Computed values

Task: estimate the r2SCAN result for Mg on Hf's site next to Mg on Hf's site in monoclinic HfO2 (P21/c) (charge -2) (remark: such values missed their lab check, which had only other elements).
Answer: initial-state Hf 4f BE shift vs. pristine bulk (one atom, 4.0 Å from defect center) -0.50 eV and initial-state Hf 4f BE shift vs. pristine bulk (one atom, 4.4 Å from defect center) -0.42 eV

Task: estimate the r²SCAN+rVV10 on rev-vdW-DF2 geometries result for an ordered monolayer of the thiol C18H38S (R-SH → RS* + H*, R = octadecyl, H* on a surface anion) on bare β-Ga2O3(010) (areal density 4.37 nm⁻², 3-molecule supercell) (remark: this kind of calculation missed its lab check; such changes were mostly too negative).
Answer: work function shift relative to the uncoated surface, from the vacuum potential step in the absence of band bending -1.58 eV

Q: What does RPBE on rescaled r²SCAN geometries give for an unsupported (10-11) film with a thickness of 1.13 nm, made of hexagonal tantalum disilicide (P6222, #180) (atomic layers: 29, termination: Si on both faces, as-cut spacing to next Si layer: 0.67 Å, temperature: 300 K, transport direction: [1-210]) (remark: not checked against measurements)?
A: The ballistic conductance per unit width for a Fermi level shift of -0.2 eV is 4.46 G₀/nm, the ballistic conductance per unit width for a Fermi level shift of -0.1 eV is 3.86 G₀/nm, the ballistic conductance per unit width for a Fermi level shift of +0.1 eV is 2.93 G₀/nm and the ballistic conductance per unit width for a Fermi level shift of +0.2 eV is 2.30 G₀/nm.

Task: estimate the RPBE//rev-vdW-DF2 result for the reaction Ir(EtCp)(chd)* + H* → Ir(chd)* + EtCpH* on Ir(100) (EtCpH: 1-ethylcyclopentadiene, chd: 1,3-cyclohexadiene) (remark: an adsorbed state has a lower form, perhaps behind a barrier; only an estimate, as no saddle converged).
Answer: activation energy relative to the separately adsorbed reactants 0.52 eV

Task: estimate the r2SCAN result for a single H trapped in an O vacancy in amorphous In2O3 (150-atom models) (q = -1, μ₃-H with r(In–H) = 1.93, 2.02, 2.44 Å and shortest r(O···H) = 2.52 Å) (remark: a learned potential made the glass; this method's wavenumbers just missed their lab check).
Answer: highest harmonic vibrational frequency of H 1280 cm^-1 and Bader charge of H -0.50 e

Q: What does DLPNO-CCSD(T)/CBS//B3LYP-D4 plus ωB97M-V/SMD solvation give for Si-O bond cleavage of the SiH(CH3)2-OSiH3 cluster for a silylated oxide or low-k film, via acid hydrolysis by H3O⁺ in water (associative pathway, 3 additional explicit waters, etchant concentration 1 mol/L) (remark: this method missed its lab check; the change with temperature is unreliable; probably too high, as the hydronium must stay beside the bond)?
A: The log10 of the pseudo-first-order Eyring rate constant per bond in s⁻¹ at 80 °C and 1 mol/L etchant is -2.0 and the log10 of the pseudo-first-order Eyring rate constant per bond in s⁻¹ at 160 °C and 1 mol/L etchant is -0.9.

Q: What does r²SCAN+rVV10 give for hydroxylated tetragonal SrTiO3(001) (SrO termination, reconstructed) with Sr-Sr bridging OH and lattice OH, after adsorbing 1.7 HCl per nm² (simulation cell with a 1.21 nm² cross-section parallel to the surface) (remark: a rebuilt layer, which a real surface needn't reach)?
A: The mean net atomic charge (Bader) before modification, surface Sr that gains 1 added Cl neighbors is 1.63 e, the Q_Bader (mean, after modification) of surface Sr bonded to 1 added Cl is 1.63 e, the mean Sr–O back-bond length before modification, for back bonds that stay intact, surface Sr bonded to 1 of the added Cl is 2.606 Å and the final mean length of surviving Sr–O back bonds at surface Sr coordinated by 1 added Cl is 2.632 Å.

Task: estimate the LAK ΔSCF on r²SCAN geometries result for an In atom (with a share of the trapped electrons; neighbours O at 2.14, 2.15, 2.16 and 2.25 Å; nearest metal Zn at 2.55 Å; 2.93 Å from the defect) at interstitial H (charge -1; as a hydroxyl; nearest metals Ga at 2.5 Å, In at 2.7 Å, Ga at 2.7 Å, In at 2.9 Å and Ga at 3.1 Å) in amorphous In-Ga-Zn oxide (In:Ga:Zn = 3:1:1) (remark: not checked against measurements; a learned potential made the glass; it may ionize in a larger cell; metals trap two of the electrons, and in HSE06 such forms are almost never as stable as charge +1; includes a lasting rearrangement of the glass; without the cell's charged background, about 0.2 eV higher per unit of positive charge).
Answer: indium 3d core-level binding energy minus its mean value in the film without defects -0.53 eV

Task: estimate the LAK on r²SCAN geometries result for a Ga atom (bonded to 4 O; 3.98 Å from the defect) at an O vacancy with one H 2.5 Å away (charge -1; as H on metal; the missing O was bonded to 2 In and 2 Zn; the metals nearest to the vacant site are In at 1.7 Å, Zn at 1.8 Å, In at 2.1 Å, Zn at 2.3 Å and Ga at 3.4 Å) in low-density amorphous structure of InGaZnO4 at 5.24 grams per cubic centimetre (remark: such values missed their lab check; a learned potential made the glass; it may ionize in a larger cell; metals trap two of the electrons, and in HSE06 such forms are almost never as stable as charge +1).
Answer: ⁷¹Ga quadrupolar coupling constant C_Q 5.4 MHz

Q: What does r²SCAN+rVV10 give for the band of the antisymmetric deformation of CH3 bonded to Ga (mixed with the antisymmetric deformation of CH3 bonded to Si; 4 modes per cell) at the reacting site after the step Ga(CH3)3(g) → Ga(CH3)2* + CH3* (at two bonded surface atoms (bare Si and bare Si)) on Si(110) covered with hydrogen except at the reacting site (cell covering 1.3 square nanometres) (remark: not checked against measurements; the product may have lower forms)?
A: The surface-normal component of the infrared intensity per cell is 0.7 km/mol.

Task: estimate the rev-vdW-DF2 result for the transfer of one hydrogen atom from adsorbed AlH(N(CH3)3) to the Al/Ru-terminated RuAl(110) surface (leaving adsorbed Al(N(CH3)3)) (remark: this method missed its lab check).
Answer: forward activation barrier from the adsorbed reactant 0.04 eV

Q: What does harmonic transition-state theory on optB88-vdW//rev-vdW-DF2 give for the elementary step CH2OH* → CHOH* + H* on the Si-terminated (210) surface of HfSi (cell with b < c < a) (remark: the same calculation in rev-vdW-DF2 missed its lab check on barriers)?
A: The 200 °C forward rate constant, log10(k/s⁻¹) is 5.4, the 300 °C forward rate constant, log10(k/s⁻¹) is 6.7, the 400 °C forward rate constant, log10(k/s⁻¹) is 7.6 and the lg(k_rev/s⁻¹) at 300 °C, site-normalised, unit coverages is 5.7.

Q: What does HSE06 give for a pair made of an oxygen vacancy and titanium substituting for magnesium (V_O–Ti_Mg) in rock-salt magnesium monoxide (charge +1, spin 1/2, about C2v symmetry, nucleus: O with 6 Mg at 2.09 to 2.11 Å, 4.67 Å from the atom with the most spin, mean of 2 alike)?
A: The ¹⁷O principal hyperfine coupling constant (smallest in magnitude) is 2.13 MHz, the ¹⁷O principal hyperfine coupling constant (middle by magnitude) is 2.20 MHz, the largest-magnitude principal value of the ¹⁷O hyperfine tensor is 2.77 MHz and the core-polarization contribution to the ¹⁷O isotropic hyperfine coupling constant is -0.19 MHz.

Task: estimate the r²SCAN+rVV10//rev-vdW-DF2 result for SiBr2I2* dissociation to SiBrI2* and Br* on C54-phase TiSi2(131) with mixed Si/Ti termination (indexed with a < b < c) (remark: the same calculation in rev-vdW-DF2 missed its lab check; it probably has a faster way to split; an earlier saddle may be higher; a reactant or product has no intact minimum).
Answer: transition-state energy referenced to the vapor-phase reactant -2.61 eV

Task: estimate the HSE06 result for a near-interface carbon interstitial in SiO2/4H-SiC(11-20) (0.7 Å from interface 2 on the a-SiO2 side, q = +2: 1 C + 1 O neighbours, q = -2: 1 O + 2 Si neighbours) (remark: one site in one model).
Answer: total spin magnetization in charge state 0 0.00 μ_B, minimum bond length at the C atom (C–O bond), charge state 0 1.209 Å and IAO partial charge on C (charge state 0) 0.11 e

Q: What does a mean-field microkinetic model on rev-vdW-DF2 (worse than guessing on published processes) give for the W((CH3)3CN)2(N(CH3)2)2/HCOOH thermal ALD process for W on W(110) (doses: 10 Pa for 2 s then 100 Pa for 10 s, with 5 s purges) (remark: this model missed its lab check; the model has no sink for the precursor's carbon, so any that stays limits growth; saturation is unsure, as dense layers rebuild the surface; no growth of W, with solid C favoured; that may be false, as this functional puts deposition too far uphill)?
A: The net W deposition per ALD cycle at 100 °C is 0.00 atoms/nm².